Simulation summary

According to r²SCAN, a H interstitial paired with Al replacing Ti in anatase TiO₂ (charge 0, atom: O with 2 Ti at 1.90 to 1.91 Å and 1 Al at 1.91 Å, 1.9 Å from the defect) has a ground-state q_Bader(O) of -1.26 e and a Bader charge difference Δq of O (defective minus pristine crystal) of -0.10 e.
At the r2SCAN on r2SCAN+rVV10 geometries level, an O atom (in Cl2MoO2; bonded to Mo, and to Si of the surface) of reacted MoO2Cl2 (turned into Cl3MoO2 (with Cl from the slab, on Si)) on Cl-terminated Si(100)-(2×1) (one Cl per dimer atom) (0.85 nm⁻² coverage) (remark: other products may be lower) shows a Bader atomic charge q(O) in the electronic ground state of -1.29 e.
At the r²SCAN level, a Ru interstitial in monoclinic HfO₂ (charge 0, atom: O with 1 Ru at 2.08 Å and 3 Hf at 2.08 to 2.21 Å, 2.1 Å from the defect) shows a ground-state q_Bader(O) of -1.26 e and a Bader charge difference Δq of O (defective minus pristine crystal) of 0.03 e.
According to r²SCAN, Hf on In's site next to interstitial O in bixbyite In2O3 (Ia-3) (charge -1, on the In site with 6 O at 2.13 to 2.23 Å) has a q_Bader(O) for one atom 3.3 Å from the defect center of -1.31 e, a mean Bader charge per atom for 2 O atoms lying 3.4 Å from the defect center of -1.28 e, a q_Bader(In) for one atom 3.5 Å from the defect center of 1.93 e and a q_Bader(O) for one atom 3.6 Å from the defect center of -1.29 e.
According to r2SCAN on r2SCAN+rVV10 geometries, a surface O atom (bonded to 3 Zr; 0.9 Å below the surface's top heavy atom; one of 6 alike) of bare monoclinic-phase ZrO₂ (1̄11) substrate has a Bader atomic charge q(O) in the electronic ground state of -1.31 e, a Bader charge of O with the core hole (hole charge included) of -0.81 e and a difference between the highest and lowest initial-state O 1s shifts of like atoms of 0.20 eV.
According to r2SCAN on r2SCAN+rVV10 geometries, a surface O atom (bonded to H and Si, and to In of the adsorbate; donating an H bond to O; 0.3 Å below the adsorbate-free surface's top heavy atom) beside intact adsorbed InCl3 on amorphous SiO2 with 4.1 OH per nm² (coverage 0.69 per nm²) (remark: one small patch, and a learned potential made the glass; the surface is metastable, as it has a lower form) has a Bader atomic charge q(O) in the electronic ground state of -1.50 e and a Bader charge of O with the core hole (hole charge included) of -0.90 e.
At the r²SCAN level, an O atom (bonded to 1 Si at 1.61 Å and 1 Ru at 1.99 Å with an angle of 121°; 2.0 Å into the amorphous SiO2 from the electrode's outer plane) in a stack of amorphous SiO2 between Ru(0001) electrodes with 1.1 more O per nm² (remark: one small model of the interface) shows a net atomic charge of O from Bader analysis of the ground state of -1.39 e and an on-site electron population difference, core-hole state minus ground state, in bands within ~1 eV of EF of -0.03.
At the r2SCAN on r2SCAN+rVV10 geometries level, a surface O atom (bonded to H and In, and to Al of the adsorbate; donating an H bond to O; 0.1 Å above the adsorbate-free surface's top heavy atom) beside the adsorbed product of the step O-AlCl2* + H2O → O-AlCl(OH)* + HCl (earlier: AlCl3 monomer binds at O-H and loses Cl as HCl) on amorphous InGaZnO₄ surface at a coverage of 6.9 OH per nm² (0.86 nm⁻² coverage) (remark: one small patch, and a learned potential made the glass; the surface is metastable, as it has a lower form; the product may have lower forms) shows a Bader atomic charge q(O) in the electronic ground state of -1.44 e and a Bader charge of O with the core hole (hole charge included) of -0.86 e.